First-principles data

compound	space group	system	method	remark	surface formation energy [J/m²]
RuTa$_{11}$Si$_{24}$	C2	(111) slab	GGA-PBEsol	-	2.13
Ba2FeNbO6	Fm-3m	(100) surface	r²SCAN	-	1.13
In$_{2}$Ni$_{6}$Gd$_{3}$	Im$\bar{3}$m	(211) slab	r²SCAN	-	1.31
Zr4CoPd	I422	(321) surface	r²SCAN	-	1.81
Cu$_{7}$NaP$_{8}$N$_{16}$	I$\bar{4}$	(101) slab	r²SCAN	may be polar	1.59
Fe$_{11}$O$_{12}$	P$\bar{1}$	(20$\bar{1}$) slab	r2SCAN+U	-	0.78
La$_{2}$Sr$_{2}$O$_{5}$	Cmcm	(132) slab	r²SCAN	-	0.81
Al$_{2}$SeS$_{2}$	Cc	(110) slab	r²SCAN	may be polar	0.46
Ni$_{2}$PrP$_{2}$	I4/mmm	(101) slab, spin polarization neglected	r²SCAN	-	1.18
magnesium metasilicate post-perovskite	Cmcm	(111) slab	r²SCAN	-	1.12
WBiSrKO$_{6}$	P4$_{2}$/nnm	(210) slab	r²SCAN	-	0.61
CuSr$_{8}$Ba$_{7}$O$_{16}$	C2/m	(111) slab	r²SCAN	-	0.45
Sn$_{2}$Ni$_{2}$Nd	P4/nmm	(112) slab, spin polarization neglected	r²SCAN	-	1.19
GdHCl$_{2}$	P2$_{1}$/m	(101) slab	r2SCAN+rVV10	perhaps lowered by a distortion	0.22
Sr3Ta6Si4O26	P-62m	(21-30) surface	r²SCAN	may be polar	1.48
ZrTaN	P4/nmm	(110) surface	r2SCAN+rVV10	-	2.33
Cu2MgO4	I41/amd	(103) surface	r²SCAN	-	1.07
La$_{2}$O	R$\bar{3}$m	(10$\bar{1}$4) slab	r²SCAN	-	0.64
Pd$_{16}$B$_{3}$	C2/c	(310) slab	r²SCAN	-	1.59
Y5AgTe4	I4/m	(110) surface	r2SCAN+rVV10	-	0.78
CZTSe	I$\bar{4}$2m	(111) slab	r2SCAN+rVV10	-	0.60
V$_{5}$Ge$_{3}$	I4/mcm	(111) slab	r²SCAN	-	1.92
AlCo$_{4}$Zr	F$\bar{4}$3m	(110) slab	r²SCAN	-	2.26
one-dimensional long-period superstructure Cu$_{3}$Pd	P4/mmm	(103) slab	r²SCAN	-	1.89
TaTi$_{9}$Sc$_{8}$B$_{36}$	R$\bar{3}$m	(0001) slab	r²SCAN	-	3.64
Mg2Sn2As3P	C2	(30-1) surface	r2SCAN+rVV10	-	0.82
NbTi$_{5}$C$_{3}$	C2/m	(11$\bar{1}$) slab	r²SCAN	-	2.85
Hf2AuAl3	R-3m	(11-20) surface	r²SCAN	-	1.86
Ta$_{3}$ZrN$_{6}$	P2$_{1}$/m	(20$\bar{1}$) slab	r²SCAN	-	1.41
Zr2CuGe4	Cmcm	(170) surface	r²SCAN	-	1.44
α-scandium	-	(10$\bar{1}$3) slab	r²SCAN	-	1.39
AlGaBaS$_{4}$	P4/nbm	(100) slab	r2SCAN+rVV10	-	0.39